Calculated properties

silicon (100) surface in the 2×1 reconstruction with one fluorine atom at each end of every dimer, etch step (*Si)CF3 + HF(g) → *SiF + CHF3(g) (HF breaking the last C-Si back bond; once the site has reacted with 2 F2; C in place of the reacting Si atom), lateral cell size: 1.18 nm² / HSE06-D3(BJ)//r2SCAN+rVV10 (remark: r2SCAN+rVV10 missed its lab check on barriers) / intrinsic activation barrier (referenced to the adsorbed reactants) 2.05 eV / ETS (relative to separated reactants) 1.80 eV / overall reaction barrier, taken as the greatest climb from any state to a later one on the energy profile including desorption 2.05 eV
OH-covered amorphous SiO2 (4.1 nm⁻²), etch step (*O)2Si(OH)2 + H2O(g) → (*O)Si(OH)3 + *OH (H2O breaking the Si-O back bond), 1.45 nm² cell, Si site starting with 1.60, 1.63, 1.64 and 1.64 Å bonds to O / r2SCAN+rVV10 (remark: this method missed its lab check on barriers; a higher saddle may lie on the way; one patch of a glass that a learned potential made; one site of one small amorphous model; the surface is metastable, as it has a lower form) / ΔE‡ relative to the adsorbed state 1.28 eV / ETS relative to the separated reactants 0.65 eV